Computed values

## Y$_{2}$O$_{2}$(O$_{2}$) in C2/m, (1 1 -1) surface, O termination above O and Y
r2SCAN meta-GGA results
Δz of surface O (positive away from the slab center): -0.13 Å

## AgGaGeSe$_{4}$ in I-4, (1 0 0) surface, a half layer of Se termination above a half layer of Se and AgGaGe
r²SCAN+rVV10 results
Δz of surface Se (positive away from the slab center): 0.17 Å

## Ba$_{4}$YSbO$_{8}$ in Cmmm, (1 1 1) surface, O termination above 2 Ba
r2SCAN meta-GGA results
Δz of surface O (positive away from the slab center): -0.09 Å

## Mg$_{2}$TaN$_{3}$ in C2/c, (2 0 -1) surface, Mg$_{2}$TaN$_{3}$ termination above Mg$_{2}$TaN$_{3}$
r2SCAN meta-GGA results
Δz of surface N (positive away from the slab center): 0.02 Å
Δz of surface Mg (positive away from the slab center): 0.01 Å
Δz of surface Ta (positive away from the slab center): -0.14 Å

## BaCuTaSe4 in P21/m, (102) surface, ending in Se (out of 3 Se) over Cu, Ta, Ba, Se, 2 Se (out of 3 Se) and 3 Se
r²SCAN+rVV10 results
Δz of surface Se (positive away from the slab center): 0.21 Å

## Sc$_{2}$CuAu in Fm-3m, (1 1 1) surface, a half layer of Cu termination above Sc
r2SCAN meta-GGA results
Δz of surface Cu (positive away from the slab center): -0.50 Å

## Li$_{5}$La$_{5}$Si$_{4}$N$_{12}$ in P-4b2, (1 1 0) surface, a half layer of La$_{4}$N$_{4}$ termination above N
r2SCAN meta-GGA results
Δz of surface La (positive away from the slab center): -0.09 Å
Δz of surface N (positive away from the slab center): -0.17 Å

## Cu2Ti3O8 in C2/m, (110) surface, ending in O over O and Cu
r2SCAN meta-GGA results
Δz of surface O (positive away from the slab center): 0.11 Å

## YNiGa in Pnma, (001) surface, ending in Y over NiGa
r2SCAN meta-GGA results
Δz of surface Y (positive away from the slab center): -0.17 Å

## AlB2-type molybdenum diboride, (10-11) surface, B termination above Mo
r2SCAN meta-GGA results
Δz of surface B (positive away from the slab center): -0.04 Å

## Hf$_{4}$N in Pm-3m, (1 1 1) surface, a half layer of N termination above 4 Hf
r2SCAN meta-GGA results
Δz of surface N (positive away from the slab center): -1.07 Å

## CaZn$_{2}$Sb$_{2}$ in P-3m1, (10-11) surface, Zn termination above Sb
r²SCAN+rVV10 results
Δz of surface Zn (positive away from the slab center): -0.69 Å

## TlSnPS$_{4}$ in Pna2$_{1}$, (0 1 0) surface, Tl (out of TlPS) termination above S, S, PS (out of TlPS), Sn, S, S, Sn, TlPS, S, S, S, S, TlPS and Sn
r²SCAN+rVV10 results
Δz of surface Tl (positive away from the slab center): -0.29 Å

## ZrAs in Fm-3m, (100) surface, ending in ZrAs over ZrAs
r2SCAN meta-GGA results
Δz of surface Zr (positive away from the slab center): -0.21 Å
Δz of surface As (positive away from the slab center): 0.18 Å

## Cu2MgSiTe4 in I-42m, (110) surface, outermost layer half a plane of Cu, subsurface Te
r²SCAN+rVV10 results
Δz of surface Cu (positive away from the slab center): -0.69 Å

## LaSeF (lanthanum fluoride selenide) in P6$_{3}$/mmc, (0001) surface, a half layer of LaF termination above Se
r2SCAN meta-GGA results
Δz of surface La (positive away from the slab center): -0.42 Å
Δz of surface F (positive away from the slab center): 0.72 Å